- Pa2TeO8 (space group C2/m, No. 12): r2SCAN shifted to the HSE06 gap n_∞ 2.16, electronic contribution to the dielectric constant 4.65, refractive index at 589 nm 2.22, long-wavelength birefringence 0.164, optical anisotropy Δn (589 nm) 0.178, Abbe number 25
- Y4Pt2Zn (space group R-3m, No. 166): r²SCAN elastic stiffness constant C11 122 GPa, elastic stiffness constant C12 70.4 GPa, elastic stiffness constant C13 66.6 GPa, elastic stiffness constant C33 111 GPa, elastic stiffness constant C44 42.3 GPa, elastic stiffness constant C14 7.9 GPa
- GaSn2Sb (space group I-42d, No. 122): r2SCAN+rVV10 elastic shear modulus 27.1 GPa, Young modulus 68.3 GPa, Poisson's ratio ν 0.26, crystal density 5.59 g/cm3, B 47.4 GPa, universal elastic anisotropy (A_U) 0.47
- KCoTaSe3 (space group P21/m, No. 11): r²SCAN formation enthalpy -0.93 eV per atom
- HfMoSi (space group Pnma): r²SCAN ħω_p (intraband, unscreened) 3.08 eV, lowest principal unscreened plasma frequency 2.81 eV, first (lowest) plasmon energy 20.93 eV, solar energy absorption of an opaque layer 45 %, visible light transmittance of a 10 nm film 19 %, width of the photon-energy range with hyperbolic dispersion 0.00 eV
- Fe2RuZnN (space group P4/mmm, No. 123): r²SCAN Drude plasma frequency 3.13 eV, √⟨v_F²⟩ 2.88 ×10⁵ m/s, λ × ρ_0 15.7 ×10⁻¹⁶ Ω m², minimum unscreened plasma frequency 2.06 eV, maximum plasma frequency 3.55 eV, product of resistivity and electron mean free path along the most favourable axis 12.8 ×10⁻¹⁶ Ω m²
- CeMgGeH (space group P4/nmm, No. 129): r²SCAN magnetic polarization J 0.16 T
- SmRu4B4 (space group I41/acd): r²SCAN average Bader charge of Sm 1.64 e, average Bader charge of Ru -0.16 e, average Bader charge of B -0.25 e
- YMgNi (space group C2/m, No. 12): r²SCAN Re(ε) at 633 nm -7.3, absorptive part ε_2 of the complex permittivity for 633 nm light 15
- Cu2PdIn (space group F-43m): r²SCAN Drude plasma frequency 8.67 eV, √⟨v_F²⟩ 11.6 ×10⁵ m/s, λ × ρ_0 7.59 ×10⁻¹⁶ Ω m²
- La5CuIn4 (space group P4/mmm): r²SCAN density of states at the Fermi energy 0.77 per eV per atom
- Ra2AcNbO6 (space group C2/m, No. 12): r²SCAN Ac 6d PDOS per atom integrated over occupied states 1.3, band center ε_6d − E_VBM of occupied Ac states -2.39 eV, Ac 5f PDOS per atom integrated over occupied states 0.6, band center ε_5f − E_VBM of occupied Ac states -1.92 eV, Nb 4d PDOS per atom integrated over occupied states 2.6, band center ε_4d − E_VBM of occupied Nb states -3.00 eV